Calculated properties

crystal, symmetry, system, method, remark, result
CoCuAl3, P3m1, -, DFT-PBE, -, density of states within about 0.2 eV of the Fermi level 0.281 states/eV per atom
B1 ScP, -, under 8 GPa pressure, PW91, -, density of states within about 0.2 eV of the Fermi level 0.128 states/eV per atom
antifluorite Mg2Sn, -, "biaxially strained by +3% in the (001) plane, cell otherwise fixed", DFT-r2SCAN, -, "density of states within about 0.2 eV of the Fermi level 0.040 states/eV per atom; energy relative to the unstrained cell 15.14 meV/atom; mean in-plane stress, positive in tension 2.921 GPa"
AuGa, P2_13, -, optB88-vdW, -, density of states within about 0.2 eV of the Fermi level 0.276 states/eV per atom
hcp Re, -, -, LAK, -, density of states within about 0.2 eV of the Fermi level 0.761 states/eV per atom; mean Fermi velocity 5.644 10⁵ m/s
L21 YAu2In, -, -, WC, -, density of states within about 0.2 eV of the Fermi level 0.413 states/eV per atom; mean Fermi velocity 8.379 10⁵ m/s
hcp Ag, -, starting from hexagonal close packing, DFT-PBE, -, density of states within about 0.2 eV of the Fermi level 0.280 states/eV per atom; mean Fermi velocity 13.64 10⁵ m/s; energy relative to the fcc structure 4.47 meV/atom
Mo2CGe, P6_3/mmc, constrained to the Ti2CGe lattice, AM05, -, density of states within about 0.2 eV of the Fermi level 0.561 states/eV per atom
fluorite-type PtSn2, -, [111] axis strained uniaxially by +3%, DFT-PBEsol, -, "density of states within about 0.2 eV of the Fermi level 0.356 states/eV per atom; mean Fermi velocity 8.528 10⁵ m/s; Drude plasma energy (mean over directions) 5.872 eV; Drude plasma energy (in the basal plane) 5.838 eV; Drude plasma energy (along c) 5.941 eV; resistivity times mean free path, ρλ (mean over directions) 13.64 10⁻¹⁶ Ω m²"
B1 NbC, -, under 5 GPa pressure, DFT-PBE, -, "density of states within about 0.2 eV of the Fermi level 0.373 states/eV per atom; mean Fermi velocity 7.929 10⁵ m/s; Drude plasma energy (mean over directions) 7.407 eV; resistivity times mean free path, ρλ (mean over directions) 7.189 10⁻¹⁶ Ω m²"
TiWMoNi, F-43m, -, DFT (LDA), -, density of states within about 0.2 eV of the Fermi level 1.222 states/eV per atom; mean Fermi velocity 2.674 10⁵ m/s; shear modulus (Hill average) 74.90 GPa; Young's modulus (Hill average) 204.2 GPa; elastic constant C11 312.6 GPa; elastic constant C12 216.0 GPa
β-MgPd3, Pm-3m, -, DFT (LDA), -, density of states within about 0.2 eV of the Fermi level 0.960 states/eV per atom; mean Fermi velocity 3.303 10⁵ m/s
CsCl-type LiPb, -, -, DFT-PBEsol, -, density of states within about 0.2 eV of the Fermi level 0.335 states/eV per atom; mean Fermi velocity 14.26 10⁵ m/s; shear modulus (Hill average) 14.41 GPa; Young's modulus (Hill average) 38.16 GPa; elastic constant C11 50.84 GPa; elastic constant C12 28.85 GPa
CsCl-type PdCa, Pm-3m, -, DFT-PBE, -, "density of states within about 0.2 eV of the Fermi level 0.407 states/eV per atom; Drude plasma energy (mean over directions) 4.654 eV; resistivity times mean free path, ρλ (mean over directions) 16.97 10⁻¹⁶ Ω m²"
D022 NbAl3, I4/mmm, -, DFT-PBEsol, -, "density of states within about 0.2 eV of the Fermi level 0.133 states/eV per atom; Drude plasma energy (mean over directions) 1.652 eV; Drude plasma energy (in the basal plane) 1.612 eV; Drude plasma energy (along c) 1.729 eV; resistivity times mean free path, ρλ (mean over directions) 74.26 10⁻¹⁶ Ω m²; resistivity times mean free path, ρλ (in the basal plane) 78.36 10⁻¹⁶ Ω m²"
IrRhAl2, P4/mmm, -, DFT-PBE, -, density of states within about 0.2 eV of the Fermi level 0.307 states/eV per atom; mean Fermi velocity 4.350 10⁵ m/s
MgAl, Fd-3m, -, DFT-PBE, -, density of states within about 0.2 eV of the Fermi level 0.421 states/eV per atom; mean Fermi velocity 9.972 10⁵ m/s
NiAs-type SnCu, P6_3/mmc, under 2 GPa pressure, DFT-r2SCAN, -, "density of states within about 0.2 eV of the Fermi level 0.291 states/eV per atom; mean Fermi velocity 11.82 10⁵ m/s; Drude plasma energy (mean over directions) 8.357 eV; Drude plasma energy (in the basal plane) 8.672 eV; Drude plasma energy (along c) 7.690 eV; resistivity times mean free path, ρλ (mean over directions) 9.020 10⁻¹⁶ Ω m²"
B2 BePd, Pm-3m, -, DFT-PBEsol, -, "density of states within about 0.2 eV of the Fermi level 0.401 states/eV per atom; mean Fermi velocity 6.019 10⁵ m/s; Drude plasma energy (mean over directions) 7.123 eV; resistivity times mean free path, ρλ (mean over directions) 7.812 10⁻¹⁶ Ω m²"
β-brass (CuZn), Pm-3m, +1% isotropic strain within the (111) plane, DFT-PBEsol, -, "density of states within about 0.2 eV of the Fermi level 0.246 states/eV per atom; mean Fermi velocity 12.88 10⁵ m/s; Drude plasma energy (mean over directions) 9.735 eV; Drude plasma energy (in the basal plane) 9.727 eV; Drude plasma energy (along c) 9.749 eV; resistivity times mean free path, ρλ (mean over directions) 7.050 10⁻¹⁶ Ω m²"
rhombohedral Sb, -, -2% isotropic strain within the (0001) plane, DFT-r2SCAN, "doubtful: the k-mesh, or the interpolation on it, may be too coarse", density of states within about 0.2 eV of the Fermi level 0.129 states/eV per atom
α-Mg, -, -, DFT-PBE, -, density of states within about 0.2 eV of the Fermi level 0.427 states/eV per atom
Ti2Mo3, R-3m, -, BLYP, -, density of states within about 0.2 eV of the Fermi level 0.996 states/eV per atom
W2RuPt, Pmm2, -, DFT-PBEsol, -, "density of states within about 0.2 eV of the Fermi level 0.750 states/eV per atom; mean Fermi velocity 4.319 10⁵ m/s; shear modulus (Hill average) 167.4 GPa; Young's modulus (Hill average) 429.3 GPa; Drude plasma energy (mean over directions) 5.541 eV; resistivity times mean free path, ρλ (mean over directions) 8.333 10⁻¹⁶ Ω m²"
NbN, P-62m, -, vdW-DF-cx, -, density of states within about 0.2 eV of the Fermi level 0.143 states/eV per atom
Ti2CS, P6_3/mmc, under 2.5 GPa pressure, DFT-PBEsol, -, density of states within about 0.2 eV of the Fermi level 0.241 states/eV per atom
TiMo, Pm-3m, -, DFT (LDA), -, "density of states within about 0.2 eV of the Fermi level 1.594 states/eV per atom; mean Fermi velocity 4.410 10⁵ m/s; Drude plasma energy (mean over directions) 8.933 eV; resistivity times mean free path, ρλ (mean over directions) 3.594 10⁻¹⁶ Ω m²"
YGa2, P6/mmm, +2.4% isotropic strain within the (0001) plane, DFT-PBEsol, -, "density of states within about 0.2 eV of the Fermi level 0.492 states/eV per atom; mean Fermi velocity 5.871 10⁵ m/s; Drude plasma energy (mean over directions) 4.893 eV; Drude plasma energy (in the basal plane) 4.825 eV; Drude plasma energy (along c) 5.025 eV; resistivity times mean free path, ρλ (mean over directions) 12.82 10⁻¹⁶ Ω m²"
rock-salt LuS, -, -0.75% isotropic strain within the (001) plane, DFT-PBE, -, "density of states within about 0.2 eV of the Fermi level 0.422 states/eV per atom; mean Fermi velocity 9.126 10⁵ m/s; energy relative to the unstrained cell 2.172 meV/atom; mean in-plane stress, positive in tension -2.168 GPa"
HfTaCN, P4/mmm, -, DFT-PBE, -, density of states within about 0.2 eV of the Fermi level 0.319 states/eV per atom; mean Fermi velocity 9.004 10⁵ m/s
L12 ScAl3, Pm-3m, -, PBE+D2, -, density of states within about 0.2 eV of the Fermi level 0.323 states/eV per atom; mean Fermi velocity 7.255 10⁵ m/s
Mg2Ni3B, R-3m, -, DFT-PBE, -, density of states within about 0.2 eV of the Fermi level 0.494 states/eV per atom